Computed values

Q: What does PBEsol give for La4BiAs2Te (space group P2/m) (remark: without LO-TO splitting)?
A: The highest Γ-point phonon frequency is 162 cm⁻¹.

Task: estimate the PBEsol result for Y2TeS (space group P6_3/mmc) (remark: without LO-TO splitting).
Answer: highest Γ-point phonon frequency 322 cm⁻¹

Q: What does PET-OMat-S (machine-learned potential) give for CuSbSn (space group R-3m) (remark: doubtful: it relaxed to a cell whose proportions differ from the given one's by over 8%; without LO-TO splitting)?
A: The highest Γ-point phonon frequency is 129 cm⁻¹.

Q: What does PET-OMAD-S (machine-learned potential) give for Cu9In4 (space group P-43m) (at a pressure of 10 GPa) (remark: without LO-TO splitting)?
A: The highest Γ-point phonon frequency is 267 cm⁻¹.